Calculations on Sr2Ru2Ge2C (C2/m) with DFT (r2SCAN) yield a magnitude of e²qQ/h at the Ru site of 25.0 MHz, a highest zero-field quadrupole resonance frequency of the Ru nuclei of 6.75 MHz, a principal component of the electric field gradient at the germanium site of 9.49 ×10²¹ V/m², an EFG asymmetry parameter η at the Ge site of 0.66, a magnitude of e²qQ/h at the Ge site of 45.0 MHz and a highest zero-field quadrupole resonance frequency of the Ge nuclei of 7.23 MHz.
With DFT (r2SCAN), we obtain for Ba2PdHfO6 (Fm-3m) a first-order pressure coefficient of the electronic gap of 26.2 meV/GPa, a calculated V(dE_g/dV) of -4.40 eV, a calculated derivative of the smallest direct gap with respect to ln V of -4.40 eV and a K of 168 GPa.
With r²SCAN+rVV10, we obtain for SrCuMnTe3 (strontium copper manganese telluride) (P2_1/m) a Sr 4d partial density of states at the Fermi level per eV per Sr atom of 0.22, a Cu 3d partial density of states at the Fermi level per eV per Cu atom of 0.25, a Mn 3d partial density of states at the Fermi level per eV per Mn atom of 0.43, a Te 5s partial density of states at the Fermi level per eV per Te atom of 0.016 and a Te 5p partial density of states at the Fermi level per eV per Te atom of 0.79.
Calculations on K4HI2Cl (P2/m) with r²SCAN+rVV10 yield a CBM effective mass of 0.82 m₀.
With DFT (r2SCAN), we obtain for Sr2AgAu (Pmc21) a mean Sr Bader volume of 22.3 Å³, a mean Ag Bader volume of 36.9 Å³ and a mean Au Bader volume of 39.9 Å³.
With DFT (r2SCAN), we obtain for InAlP2 (I-42d) a VB1–VB2 splitting of 0.00 eV.
With DFT (r2SCAN), we obtain for Ti2VB6 (titanium vanadium boride) (P6/mmm) a cell volume per atom of 8.2 A^3/atom.
With r²SCAN+rVV10, we obtain for C8H12O2 (P-1) an elastic stiffness constant C24 of -2.5 GPa, an elastic stiffness constant C25 of -1.4 GPa, an elastic stiffness constant C26 of 2.2 GPa, an elastic stiffness constant C34 of -2.4 GPa, an elastic stiffness constant C35 of -5.2 GPa and an elastic stiffness constant C36 of 1.6 GPa.
With DFT (r2SCAN), we obtain for Mg4AuGa (R-3m) a fraction of daylight transmitted by a 10-nm-thick film of 49 %, a hyperbolic spectral bandwidth Δ(ħω) of 0.00 eV and an absorptive part ε2 of the interband dielectric function averaged from 800 to 2500 nm of 41.
Calculations on RbEuIrH6 (rubidium europium iridium hydride) (F-43m) with r²SCAN shifted to the HSE06 gap yield a coefficient of direct absorption for 589 nm light of 0.00 per μm and an ideal PCE at 0.5 μm absorber thickness (direct transitions only) of 7.7 %.
With DFT (r2SCAN), we obtain for the Sc-In-Sn compound Sc4In3Sn (Pmm2) a formation energy per atom of -0.50 eV per atom.
Calculations on CaZr2F11 (calcium zirconium fluoride) (Ibam) with DFT (r2SCAN) yield a principal component of the electric field gradient at the calcium site of 1.84 ×10²¹ V/m², an EFG asymmetry parameter η at the Ca site of 0.13, a magnitude of e²qQ/h at the Ca site of 1.81 MHz, a highest zero-field quadrupole resonance frequency of the Ca nuclei of 0.388 MHz, a principal component of the electric field gradient at the zirconium site of -8.22 ×10²¹ V/m² and an EFG asymmetry parameter η at the Zr site of 0.64.